Computed values

Q: What does DD-r²SCANH+SOC give for ordered CsZnAs0.5P0.5 [C2/m]?
A: The computed bandgap is 1.31 eV.

Q: What does HSE06 give for MgPbCdZnTe4 [P2/m] (at the lattice parameters of MgPbCdSnTe4)?
A: The computed bandgap is 0.45 eV.